Compound & Space group & Functional & Result \\
\hline
Ta5Ti & Cmmm & r²SCAN & 11 component of the elastic stiffness tensor in Voigt notation 257 GPa; 12 component of the elastic stiffness tensor in Voigt notation 135 GPa; 13 component of the elastic stiffness tensor in Voigt notation 150 GPa; 22 component of the elastic stiffness tensor in Voigt notation 257 GPa; 23 component of the elastic stiffness tensor in Voigt notation 143 GPa; 33 component of the elastic stiffness tensor in Voigt notation 243 GPa \\
Y2GeP & Cmcm & r²SCAN & bulk modulus 86 GPa \\
Ag3Cu2 & C2/m & r²SCAN & σ_abs/V for a small spherical nanoparticle in water at λ = 400–700 nm 34 μm²/μm³; σ_abs/V for a small spherical nanoparticle in water at λ = 700–1350 nm 0.78 μm²/μm³ \\
Cu2U3O8(CO3)2(OH)2·4H2O & P-1 & r2SCAN+rVV10 & effective hole mass in the layer plane 6.9 m_e; density of states effective mass of holes 6.4 m_e; valence band effective density of states N_v at room temperature 4.1e+20 per cm³; E(VB) − E(VB−1) in the spin channel of the valence-band maximum 0.04 eV; energy separation between the spin-up and spin-down valence-band maxima 0.19 eV \\
CuBiBa2S5 & Cmc2_1 & HSE06 & maximum magnitude of the atomic-sphere moment μ(Cu) 0.52 Bohr magnetons; maximum magnitude of the atomic-sphere moment μ(S) 0.34 Bohr magnetons \\
Sr2ZnAl & Amm2 & r²SCAN & real part of the dielectric function at 633 nm -4.9; absorptive part ε_2 of the complex permittivity for 633 nm light 10 \\
SnLa6Ge2Te3 & C2/m & r2SCAN+rVV10 & 5d-projected electron count per La site in the occupied bands 2.0; 4f-projected electron count per La site in the occupied bands 0.1; band center ε_4f − E_F of occupied La states -1.25 eV; 5s-projected electron count per Sn site in the occupied bands 1.3; band center ε_5s − E_F of occupied Sn states -6.36 eV; 5p-projected electron count per Sn site in the occupied bands 3.0 \\
VSO4F & P-1 & r2SCAN+U & cell volume per atom 12.1 A^3/atom \\
UK3I2Cl6 & C2/m & r2SCAN+U & cell volume per atom 37.4 A^3/atom \\
SrMgAu5 & I-4m2 & r²SCAN & ħω_p (intraband, unscreened) 4.85 eV; minimum unscreened plasma energy over polarizations 4.50 eV; −ε′/ε″ (633 nm) 0.64; solar absorptance of an opaque sample 33 %; daylight transmittance of a 10 nm film 30 %; bandwidth of hyperbolic dispersion 0.00 eV \\
CrSc3S6 & R-3 & r²SCAN & 15 component of the elastic stiffness tensor in Voigt notation -2.8 GPa \\
ZnCuCo2Sc4 & R-3m & r²SCAN & abs(C_Q) for Cu 0.855 MHz; highest NQR transition frequency for Cu 0.427 MHz; V_zz(Zn) -0.22 ×10²¹ V/m²; electric field gradient asymmetry η at the zinc nucleus 0.00; abs(C_Q) for Zn 0.644 MHz; highest NQR transition frequency for Zn 0.193 MHz \\
Ra2LuAsO6 & Fm-3m & r²SCAN & electron effective mass m_n* (density of states) 0.35 m_e; 300 K effective density of conduction-band states N_C 5.2e+18 per cm³; spacing of the two lowest CBs 2.49 eV; hole mass 3.2 m_e; density of states effective mass of holes 14 m_e; valence band effective density of states N_v at room temperature 1.3e+21 per cm³ \\
Bi2Rb5Cs & P3m1 & r2SCAN+rVV10 & m_e* 0.13 m_e \\
Pd5FeP & P4/mmm & r²SCAN & shear modulus G 69.5 GPa; E 185 GPa; Poisson's ratio 0.33; calculated density 10 g/cm3; bulk modulus B 184 GPa; Ranganathan–Ostoja-Starzewski anisotropy index 0.53 \\
Pt2HfY & P2_1/m & r²SCAN & ε″ (interband, 3 eV) 9.0; ε″ (interband, 5 eV) 11 \\
Lu2PuO6 & Immm & r²SCAN & E_form -3.34 eV/atom \\
Ga10NiLa2 & I4/mmm & r²SCAN & shear modulus G 44.3 GPa; E 112 GPa; Poisson's ratio 0.27; calculated density 6.98 g/cm3; bulk modulus B 81.1 GPa; Ranganathan–Ostoja-Starzewski anisotropy index 0.04 \\
BiRb3O3 & P2_13 & r²SCAN & nearest-neighbour Bi–O distance 2.06 Å; nearest-neighbour Rb–O distance 2.75 Å \\
K3Er2BiTe6 & C2/m & r2SCAN+rVV10 & m_e* 0.99 m_e \\
Nb2CrTe6 & P-1 & r2SCAN+rVV10 & cell volume per atom 27.6 A^3/atom \\
Ir4PtAl5 & P4/mmm & r²SCAN & average Bader volume per Ir atom 22.9 Å³; average Bader volume per Pt atom 23.1 Å³; average Bader volume per Al atom 4.3 Å³ \\
BiCaRb & P4/nmm & r2SCAN+rVV10 & 4p-projected electron count per Rb site in the occupied bands 6.0; occupied Rb 4p band center relative to the valence band maximum -11.70 eV; 6s-projected electron count per Bi site in the occupied bands 1.8; occupied Bi 6s band center relative to the valence band maximum -9.16 eV; 6p-projected electron count per Bi site in the occupied bands 4.9; occupied Bi 6p band center relative to the valence band maximum -0.55 eV \\
K4O(NO2)2 & Ccce & r²SCAN & nearest-neighbour N–O distance 1.26 Å; nearest-neighbour K–O distance 2.56 Å \\